crystal  symmetry  functional  result
trigonal BaTbPuO6  P-31c  DFT-r2SCAN  Pu–O nearest-neighbor distance 2.00 angstrom; Tb–O nearest-neighbor distance 2.28 angstrom; Ba–O nearest-neighbor distance 2.72 angstrom
monoclinic KSmP2S7  P21/c  DFT-r2SCAN  elastic modulus c11 34.6 GPa; elastic modulus c12 13.9 GPa; elastic modulus c13 12.5 GPa; elastic modulus c22 33.8 GPa; elastic modulus c23 14.8 GPa; elastic modulus c33 63.9 GPa
C2H8Cl3CuN  P-1  DFT-HSE06  computed minimum direct energy gap 2.86 eV
monoclinic C12H8N4S4Zn  C2/c  r²SCAN+rVV10  computed energy gap 2.96 eV
orthorhombic Zr2Pd2Au  Cmcm  DFT-r2SCAN  principal component of the electric field gradient at the zirconium site -2.81 ×10²¹ V/m²; asymmetry parameter of the electric field gradient at Zr 0.88; size of the Zr NMR quadrupolar coupling C_Q 12.0 MHz; position of the highest-frequency peak in the zirconium NQR spectrum 3.23 MHz; principal component of the electric field gradient at the palladium site -3.97 ×10²¹ V/m²; asymmetry parameter of the electric field gradient at Pd 0.21
RuSn  Pm-3m  DFT-r2SCAN  ⟨V_Bader⟩(Ru) 17.5 Å³; ⟨V_Bader⟩(Sn) 15.5 Å³
tetragonal MgAg2Zn2  P4/mbm  DFT-r2SCAN  ⟨V_Bader⟩(Mg) 7.2 Å³; ⟨V_Bader⟩(Ag) 22.7 Å³; ⟨V_Bader⟩(Zn) 15.3 Å³
Mg2TiSnO6  R3  DFT-r2SCAN  elastic modulus c15 -5.8 GPa